Computed values

## VMnAlC (P-3m1)
r²SCAN results
CIE L*: 75
CIELAB a* (+ red, − green): 1
CIELAB b*: 0.00
chroma C*: 1

## MgPdInSn (No. 156)
r²SCAN results
CIE L*: 87
CIELAB a* (+ red, − green): -3
CIELAB b*: 2
chroma C*: 3

## Mo2N3 (No. 8)
r²SCAN results
CIE L*: 72
CIELAB a* (+ red, − green): 1
CIELAB b*: 1
chroma C*: 1

## Sr3Ir2Ga4 (No. 12)
r²SCAN results
CIE L*: 77
CIELAB a* (+ red, − green): 0.00
CIELAB b*: 5
chroma C*: 5

## LaNi2Sb2 (No. 12)
r²SCAN results
CIE L*: 73
CIELAB a* (+ red, − green): 2
CIELAB b*: 4
chroma C*: 4

## SrGaSi (P-6m2)
r²SCAN results
CIE L*: 67
CIELAB a* (+ red, − green): -5
CIELAB b*: -10
chroma C*: 12

## Ru4PdAl5 (P4/mmm)
r²SCAN results
CIE L*: 67
CIELAB a* (+ red, − green): 8
CIELAB b*: -4
chroma C*: 9

## Ba2MgAg4Sn3 (No. 115)
r²SCAN results
CIE L*: 76
CIELAB a* (+ red, − green): 3
CIELAB b*: 8
chroma C*: 8